First-principles data

crystal & space group & method & result \\
\hline
CdBe3Te4 & P-43m & GGA-PBEsol & G$_{Hill}$ 28.12 GPa; VRH-averaged elastic modulus E 72.01 GPa; single-crystal elastic constant C11 82.09 GPa; single-crystal elastic constant C12 40.91 GPa; single-crystal elastic constant C44 34.65 GPa \\
AlAs$_5$In$_4$PTi & Cm & PET-OMat-S (machine-learned potential) & G$_{Hill}$ 22.30 GPa; VRH-averaged elastic modulus E 58.79 GPa; VRH Poisson's ratio 0.318; isotropic aggregate V$_P$ 4.184 km/s; polycrystalline transverse sound velocity 2.162 km/s; Debye temperature (elastic) 239.4 K \\
KNbO2S & P4mm & MACE-MPA-0 (machine-learned potential) & G$_{Hill}$ 31.53 GPa; VRH-averaged elastic modulus E 81.16 GPa; single-crystal elastic constant C11 126.1 GPa; single-crystal elastic constant C12 81.35 GPa; single-crystal elastic constant C13 31.58 GPa; single-crystal elastic constant C33 74.91 GPa \\
Mg7PbSe6Te2 & Amm2 & PET-OMat-S (machine-learned potential) & G$_{Hill}$ 9.50 GPa; VRH-averaged elastic modulus E 26.35 GPa; VRH Poisson's ratio 0.388; isotropic aggregate V$_P$ 3.691 km/s; polycrystalline transverse sound velocity 1.582 km/s; Debye temperature (elastic) 170.8 K \\